First-principles data

We ran r2SCAN ΔSCF on r2SCAN+rVV10 geometries on a B atom (bonded to 3 F, and to N of the surface) of intact adsorbed BF3 on clean GaN(10-10) slab (coverage = 1.01/nm2) (remark: not checked against measurements; partly dissociated, with a bond stretched by over 18%) and found that its boron 1s core-electron binding energy shift (ΔCEBE) from B bonded to 3 F in gaseous BF3 is -4.62 eV, its initial-state contribution to the B 1s core-level shift relative to B bonded to 3 F in gas-phase BF3 is -1.67 eV and its final-state term of ΔBE(B 1s) vs. gas-phase BF3 (reference B bonded to 3 F) is -2.95 eV. We ran PBEsol ΔSCF on r2SCAN geometries on a vacancy of N next to interstitial H in BN (F-43m) (charge +2, atom: B with 3 N at 1.48 Å, 1.8 Å from the defect) (remark: such values missed their lab check, which had only other elements; the H fills the vacancy) and found that its EB(B 1s) − EB(B 1s, perfect crystal) is 1.75 eV. We ran PBEsol ΔSCF on r2SCAN+rVV10 geometries on a B atom (in BCl2; bonded to 2 Cl, and to 2 O of the surface) of the adsorbed product of the step O-H* + BCl3 → O-BCl2* + HCl on ZrO2(-111) (monoclinic, hydroxylated, bridging OH at 4.5 nm⁻²) (coverage = 0.75/nm2) (remark: not checked against measurements; the product may have lower forms) and found that its boron 1s core-electron binding energy shift (ΔCEBE) from B bonded to 3 Cl in gaseous BCl3 is -3.04 eV. When an arsenic substitutional on silicon neighboring a boron substitutional on silicon in 4H-SiC (4H polytype, charge 0, on the Si site with 4 C at 1.88 to 1.89 Å and the Si site with 4 C at 1.89 to 1.90 Å, atom: B with 4 C at 1.76 to 1.77 Å, part of the defect) is calculated with HSE06 ΔSCF on r2SCAN geometries (remark: such values missed their lab check, which had only other elements), the B 1s BE shift referenced to the boron-on-silicon defect with charge -1 is 0.46 eV. When a B atom (bonded to 3 Cl, and to N of the surface) of intact adsorbed BCl3 on structurally distorted (100)-oriented cubic TaN with a bare surface (coverage = 0.65/nm2) is calculated with PBEsol ΔSCF on r2SCAN+rVV10 geometries (remark: not checked against measurements; the thin slab distorts; the surface is metastable, as it has a lower form; the slab is probably too thin, so it may be 0.4 eV off; a bond of the surface opens), the XPS chemical shift of B 1s vs. B bonded to 3 Cl in BCl3(g) (adsorbate-free surface work function added) is -3.50 eV. We ran PBEsol ΔSCF on r2SCAN+rVV10 geometries on a B atom (bonded to 3 F, and to O of the surface) of intact adsorbed BF3 on a-HfO2 with F coverage of 6.7 nm⁻² (coverage = 0.84/nm2) (remark: not checked against measurements; one small patch, and a learned potential made the glass; the surface is metastable, as it has a lower form) and found that its boron 1s core-electron binding energy shift (ΔCEBE) from B bonded to 3 F in gaseous BF3 is -3.03 eV. When a B atom (in BCl; bonded to Cl, and to 2 O of the surface) of the adsorbed product of the step O-H* + O-BCl2* → (O)2BCl* + HCl (earlier: BCl3 binds at O-H and loses Cl as HCl) on silanol-terminated SiO2 (α-cristobalite, (101) face) with 4.9 single ≡Si–OH sites per nm² (coverage = 0.61/nm2) is calculated with HSE06 ΔSCF on r2SCAN+rVV10 geometries (remark: not checked against measurements; the product may have lower forms), the boron 1s core-electron binding energy shift (ΔCEBE) from B bonded to 3 Cl in gaseous BCl3 is -0.62 eV. We ran HSE06 ΔSCF on r2SCAN+rVV10 geometries on a B atom (in B2H5; bonded to 3 H and B, and to O of the surface) of reacted B2H6 (split into B2H5 (on O) and H (on Ga)) on clean β-Ga2O3(010) surface (coverage = 0.73/nm2) (remark: not checked against measurements; the surface is metastable, as it has a lower form; other products may be lower) and found that its chemical shift ΔEb of the boron 1s binding energy relative to boron bonded to 4 hydrogen atoms and to boron in B2H6 vapour is 0.67 eV. When B on Mg's site next to a vacancy of Mg in MgO (Fm-3m) (charge -1, atom: B with 3 O at 1.39 to 1.46 Å and 2 Mg at 2.39 Å, part of the defect) is calculated with r2SCAN ΔSCF (remark: such values missed their lab check, which had only other elements), the B 1s BE shift referenced to the boron-on-magnesium defect with charge +1 is -1.22 eV, the initial-state contribution to the B 1s core-level shift relative to substitutional B on the Mg site in charge state +1 is -1.28 eV and the final-state component of the B 1s CLS (vs. B_Mg with q = +1) is 0.06 eV.